Crystal  Space group  Method  Vzz(Sc) [×10²¹ V/m²]  (Vxx − Vyy)/Vzz at the Sc site  Magnitude of e²qQ/h at the Sc site [MHz]  Position of the highest-frequency peak in the scandium NQR spectrum [MHz]  Vzz(Fe) [×10²¹ V/m²]  (Vxx − Vyy)/Vzz at the Fe site
tetragonal ScFeIn₅  P4/mmm  r²SCAN  -0.55  0.00  2.90  0.622  1.52  0.00